splitting of the Si–N linkage of Si(NH2)2(OH)-N(SiH3)2 (a molecular model of silicon nitride) by a pair of HF molecules in aqueous media, associative reaction path, 1 M etchant as a preformed complex, 3 added explicit waters
functional: PBE0-D3(BJ)/SMD//B3LYP-D4
remark: this method missed its lab check
G(product complex) − G(separated reactants) at 25 °C: -119.7 kJ/mol

gallium zinc oxide (amorphous, 1 Ga per 1 Zn), Ga atom (bonded to 4 O; 3.51 Å from the defect) at an O vacancy holding two H (charge +2; as one H on metal and a hydroxyl; the missing O was bonded to 2 Ga and 1 Zn; nearest metals Ga at 1.9 Å, Ga at 1.9 Å, Ga at 3.5 Å, Zn at 3.8 Å and Ga at 3.8 Å)
functional: r²SCAN
remark: such values missed their lab check; a learned potential made the glass; includes a lasting rearrangement of the glass
C_Q(⁷¹Ga): -17.7 MHz
asymmetry ηQ of the quadrupole coupling tensor: 0.28

excess nitrogen atom in a-W2C, one model cell, bottleneck saddle of the easiest infinite path, saddle neighbours W 1.88/1.96/2.15/2.16 Å, ZPE not included
functional: RPBE on rescaled r²SCAN geometries
remark: not checked against measurements; a most stable site has a host atom moved to another place, and a lower one may have been missed; the chain of hops may not join up in DFT; for H in metallic glasses such barriers are mostly above the measured ones; a learned potential made the glass
diffusion activation energy: 2.11 eV

gaseous Al(allyl), name: (allyl)aluminium
functional: binary-encounter-Bethe (BEB) theory on G0W0 levels//ωB97X-D3(BJ)
remark: this method missed its lab check
peak total electron-impact ionisation cross-section: 12.2 Å²

unsupported 6-cation-layer Hf0.5Zr0.5O2 (001) slab cleaved from the monoclinic P21/c phase, Hf/Zr alternating planes, 2×1 cell, bare surfaces, 1 Be_Hf and 1 V_O per 53 Å² cell, dopants in the subsurface cation layer of the face whose vacuum level was lower before doping
functional: r²SCAN+rVV10
remark: this method missed its lab check
E_seg of Be from mid-film, negative = favorable: -0.650 eV per Be

Ta(110) (clean surface), Si atom (bonded to N and 3 C; one of 2 alike) of intact adsorbed SiMe3(NHSiMe3), at a coverage of 0.81/nm²
functional: r²SCAN on r²SCAN+rVV10 geometries
initial-state Bader charge of Si (no core hole): 2.83 e
Si Bader charge (core-hole state, incl. hole charge): 2.02 e
change in adsorbate Bader electron population from the ground state to the core-hole state (overestimates electron transfer): 0.44
spread of initial-state Si 2p3/2 binding-energy shifts over like sites (maximum minus minimum): 0.05 eV

amorphous In-Ga-Zn oxide (In:Ga:Zn = 2:1:1), O atom (bonded to 3 In and 1 Zn; 2.69 Å from the defect) at interstitial H (charge -1; as a hydroxyl; nearest metals Zn at 2.6 Å, Ga at 2.7 Å, In at 2.7 Å, In at 2.7 Å and Zn at 3.1 Å)
functional: r²SCAN
remark: not checked against measurements; a learned potential made the glass; it may ionize in a larger cell; metals trap two of the electrons, and in HSE06 such forms are almost never as stable as charge +1; without the cell's charged background, about 0.2 eV higher per unit of positive charge; with the core hole its sign may differ
initial-state contribution to the O 1s binding energy shift from the average over O atoms in the defect-free film: -0.33 eV
initial-state chemical shift of the O 1s XPS binding energy from the same atom's defect-free value: -0.13 eV

the gas-phase ligand exchange Rh(hfac)(CO)2 + Al(CH3)2Cl → RhCl(CO)2 + Al(hfac)(CH3)2, hfac: hexafluoroacetylacetonate
functional: r²SCAN-D4//ωB97X-D3(BJ)
remark: not checked against measurements; the saddle lies below the separated products
ΔH‡ (298 K, singlet path, vs. separated reactants): -48.1 kJ/mol

the aqueous cleavage of the Si-Ge bond of Si(GeH3)(OH)F-GeH3 (a cluster model of SiGe) by HF2⁻, 3 further explicit waters, etchant at 1 mol/L, associative path
functional: ωB97M-V/SMD//B3LYP-D4
remark: this method missed its lab check; the vibrations don't confirm a saddle; ωB97M-V's barriers for Ge and SiGe are far above those from measured etch rates
contribution of the gas-phase electronic energy to Δ‡G at T = 25 °C: -87.9 kJ/mol
continuum solvation contribution to the Gibbs energy of activation at 25 °C: 63.2 kJ/mol
vibrational zero-point term in the activation Gibbs energy at T = 25 °C: 5.7 kJ/mol
thermal contribution to the activation enthalpy (excluding zero-point energy) at 25 °C: 0.2 kJ/mol
entropy term (-TΔS) of the free energy barrier at 25 °C: 53.9 kJ/mol

O vacancy near the interface of amorphous HfO2 on one-layer WS2, 1.6 Å into the amorphous HfO2 from interface 2, total charge +1, reaction: H in the O vacancy → the vacancy + H on a nearby anion
functional: HSE06+D3(BJ)
remark: one path at one site in one model; may include a change elsewhere in the stack; not checked against measurements
forward energy barrier: 2.75 eV

metathesis reaction PtF6 + In(CH3)3 → Pt(CH3)F5 + In(CH3)2F in the gas phase
functional: PBE0-D3(BJ)//ωB97X-D3(BJ)
remark: not checked against measurements; one step's saddle wasn't found in DFT; strong spin-orbit coupling is left out
enthalpy of the transition state at 298 K relative to the separated reactants for step 2 of 2 on the triplet pathway: -302.8 kJ/mol

polar Pca2₁ phase of HfO2 with 6.25 cat.% Y and 6.25 cat.% Nb, biaxially strained (0%) (001) film, single Hf28Y2Nb2O64 SQS, coherent polarization reversal, O-crossing path through Pbcm (cation planes traversed)
functional: r²SCAN+rVV10
average anion displacement relative to the cations: 0.694 Å
effective charge of an anion over its travel: -2.03 e

Rh(EtCp)(cod) adsorbed on Rh(111) precovered with 7.6 O per nm², 1.57 nm² cell, cod: 1,5-cyclooctadiene
functional: RPBE//rev-vdW-DF2
remark: the same calculation in rev-vdW-DF2 missed its lab check on clean surfaces; includes a transfer of charge that depends on the cell, and is probably overstated; the layer has a lower arrangement that the search missed; the search may have missed a lower arrangement of the layer; it binds differently on the clean surface
coverage-induced change in adsorption energy from the clean surface (positive if weaker): -0.27 eV

gaseous Rh(NO), name: nitrosylrhodium
functional: B2GP-PLYP-D3(BJ)//ωB97X-D3(BJ)
remark: not checked against measurements; this method's vertical and adiabatic electronic energies are in an impossible order, so at least one is poor
vertical electron affinity (VEA): 0.80 eV

oxygen vacancy near the SiO2/Ge(001) interface, 0.5 Å into the amorphous SiO2 from interface 1, total charge +1, reaction: Si-H-Ge → Si-Ge + H on a nearby anion
functional: HISS + transition-state theory with a kT/h prefactor
remark: one path at one site in one model; not checked against measurements
lg(kf/s⁻¹), ZPE-corrected, at 125 °C: -10.7
lg(kf/s⁻¹), ZPE-corrected, at 400 °C: -0.8

Zn_5 cluster supported on a WS2 monolayer, before reaction with the surface
functional: r²SCAN+rVV10
remark: this method missed its lab check; a larger cell may hold a lower, longer shape
E_upright/heaped − E_flat: 0.03 eV

added silver atom in amorphous SiO2 with OH/Si = 1/6, in charge state 0, mean value across supercells
functional: r²SCAN
remark: the glass is a bond-switching model
Bader charge of Ag at the transition state of migration: 0.16 e
total magnetic moment at the transition state of migration: 1 Bohr magnetons
NN distance of Ag (migration transition state, TS): 2.33 Å
saddle-point strain energy of the amorphous network during migration: 0.41 eV

Ge DB (Si3≡Ge•) near the relaxed-Si0.75Ge0.25(001)/SiO2 interface, 0.5 Å into the Si0.75Ge0.25 from interface 2, total charge 0, reaction: Ge• + H2O → Ge-OH + H
functional: RPBE + transition-state theory with a kT/h prefactor
remark: one path at one site in one model; the released atom ends up bonded, not free; not checked against measurements
log10 kr (s⁻¹, ZPE-corrected, T = 125 °C): 6.6
log10 kr (s⁻¹, ZPE-corrected, T = 400 °C): 9.4

diamond (C), tin–hydrogen complex (Sn_C–H_i), total spin moment of 1 μB in the 0 charge state and 0 μB in the -1 charge state
functional: r²SCAN
remark: the pair isn't bound at some charges; such energies were too low in their lab check
classical (Franck-Condon) emission energy for radiative electron capture at charge 0: 0.81 eV
optical ionization energy (vertical) for electron detrapping from charge -1: 1.38 eV
vertical emission energy for radiative capture of a hole by the defect in charge state -1: 2.98 eV
Franck-Condon photoionization energy for hole release from charge 0: 3.55 eV

orthorhombic IrSi (iridium silicide) in Pnma, #62, yttrium incorporated on the silicon sublattice (YSi), rich limits from the elemental reference phases or the onset of spontaneous vacancy formation, neglecting secondary compound phases
functional: PBEsol on r²SCAN geometries
remark: not checked against measurements
solution energy of Y under Ir-rich conditions, relative to bulk Y: 0.42 eV
solution energy of Y under Si-rich conditions, relative to bulk Y: 1.88 eV

amorphous In-Ga oxide (In:Ga = 1:5), Ga atom (bonded to 4 O; 3.28 Å from the defect) at interstitial H (charge +1; as a hydroxyl; nearest metals Ga at 2.2 Å, Ga at 2.5 Å, In at 2.6 Å, Ga at 2.8 Å and Ga at 3.0 Å)
functional: r²SCAN
remark: such values missed their lab check; a learned potential made the glass
C_Q(⁷¹Ga): -19.3 MHz
asymmetry ηQ of the quadrupole coupling tensor: 0.62

gaseous CF3SO3H, name: trifluoromethanesulfonic acid
functional: binary-encounter-Bethe (BEB) theory on G0W0 levels//ωB97X-D3(BJ)
remark: not checked against measurements
electron energy E_max at peak ionization cross section: 108 eV

carbon-containing Σ = 3 (110) twist boundary in body-centred cubic W, solute coverage of 1.17 nm⁻²
functional: RPBE
remark: the same calculation in r2SCAN missed its lab check
segregation energy at the most favorable segregation site, referenced to the lowest-energy bulk W site (negative means segregation is favorable): -1.47 eV

bare β-Ga2O3(010), N atom (bonded to 2 C and Hf, and to Ga of the surface; N-C 1.49 to 1.50 Å, N-Hf 2.22 Å, N-surface Ga 2.02 Å) of intact adsorbed Hf(NMe2)4, coverage 0.73 per nm²
functional: r²SCAN ΔSCF on r²SCAN+rVV10 geometries
remark: not checked against measurements; the surface is metastable, as it has a lower form; partly dissociated, with a bond stretched by over 18%; a bond of the surface opens
N 1s binding energy minus that of N bonded to 2 C and one Hf in Hf(NMe2)4 gas: 1.89 eV
initial-state component of the N 1s XPS chemical shift with respect to N bonded to 2 C and Hf in gaseous tetrakis(dimethylamido)hafnium: 3.00 eV
electronic relaxation contribution to the nitrogen 1s core-electron binding energy shift relative to N bound to 2 C and Hf in gas-phase Hf[N(CH3)2]4: -1.11 eV

amorphous phase of In-Ga-Zn-O with 3:1:1 cation stoichiometry, O atom (bonded to 4 In; 3.49 Å from the defect) at an O vacancy with one H 2.8 Å away (charge -1; as H on metal; the missing O was bonded to 3 In and 1 Ga; the metals nearest to the vacant site are Ga at 1.4 Å, In at 2.0 Å, In at 2.5 Å, In at 3.6 Å and Ga at 3.9 Å)
functional: r²SCAN
remark: such values missed their lab check; a learned potential made the glass; metals trap two of the electrons, and in HSE06 such forms are almost never as stable as charge +1
¹⁷O quadrupolar coupling constant C_Q: -3.08 MHz
asymmetry ηQ of the quadrupole coupling tensor: 0.28

cassiterite (SnO2), indium–indium complex (InSn–InSn), charge 0, spin 1, about Cs symmetry, nucleus: Sn with 6 O at 2.01 to 2.18 Å, 3.96 Å from the atom with the most spin
functional: DD-PBE0 on HSE06 geometries
local spin population from Voronoi analysis: -0.006 electrons

thermal ALD of Pt on Pt(111) from Pt(CH3)2(cod), then O2, then NH3, doses: 10 Pa for 2 s then 100 Pa for 10 s then 100 Pa for 10 s, with 5 s purges, cod: 1,5-cyclooctadiene
functional: a mean-field microkinetic model on rev-vdW-DF2 (worse than guessing on published processes)
remark: this model missed its lab check; the precursor already loosens a ligand as it lands; the model has no sink for the precursor's carbon, so any that stays limits growth; rests on which adsorbates are assumed to crowd each other; the precursor may go on decomposing, so the real window may end far lower; the film may be impure
T_min of the ALD window (scan range 50–400 °C): 225 °C

ScF3(100), fivefold site, ligand transfer F* + SiCl3(CH3) → Cl* + SiFCl2(CH3), which hands Cl to a top Sc atom (originally bonded to 5 F), simulation cell with a 1.62 nm² cross-section parallel to the surface
functional: RPBE//r²SCAN+rVV10
remark: not checked against measurements
energy of the deepest minimum found relative to the separated reactants: -0.20 eV
ΔE from the most strongly bound state found to the isolated products: 0.07 eV

a 2-atom Rh cluster on bare Si0.5Ge0.5(100), with buckled dimers (p(2×2)), lowest form found, including any reaction with the surface
functional: HSE06+D3(BJ)//r²SCAN+rVV10
remark: the same calculation in r2SCAN+rVV10 missed its lab check; an atom lies within the surface; the lowest form lies wholly beneath the top layer; it reacts with the surface, and a lower structure may well be missing
Eb = [n E_adatom/slab − E_cluster/slab − (n − 1) E_slab]/n: 0.43 eV

substitutionally Hf-doped Zn2SnO4 (P4122) (12.5% of Zn sites, 3.1×10²¹ cm⁻³), periodic supercell, dopant charge state q = 0, site next to 6 O, undoped r2SCAN cell parameters, site point group 1, SOC not included
functional: LAK on r²SCAN geometries
remark: not checked against measurements; another form is close in energy, and other methods may prefer it
calculated gap between occupied and unoccupied bands of the doped supercell at the sampled k-points: 0.608 eV

Co(acac)3 adsorbed on Si-terminated CoSi2(111) precovered with 4.0 CH3 per nm², 1.49 nm² cell, acac: acetylacetonate
functional: r²SCAN+rVV10//rev-vdW-DF2
remark: the same calculation in rev-vdW-DF2 missed its lab check on clean surfaces; it binds differently on the clean surface
coverage-induced change in adsorption energy from the clean surface (positive if weaker): 0.44 eV

Si(111), with one H on each top Si atom, after 7.8 exchanges per nm² of H for F, one impact of a neutral 25 eV Ar atom, incident along the normal, on a line that passes 1.72 Å from F 1.6 Å above the top and 1.72 Å from Si at the top, slab at 0 K, depths below the host's highest atom, negative above it
functional: r²SCAN molecular dynamics
remark: one trajectory, not a mean
kinetic energy of the target slab 1.2 fs into the simulation: 0.00 eV
kinetic energy of the target slab 7.1 fs into the simulation: 0.00 eV
kinetic energy of the target slab 13 fs into the simulation: 0.02 eV
kinetic energy of the target slab 19.1 fs into the simulation: 0.34 eV
kinetic energy of the target slab 25.5 fs into the simulation: 1.62 eV
kinetic energy of the target slab 32.4 fs into the simulation: 2.73 eV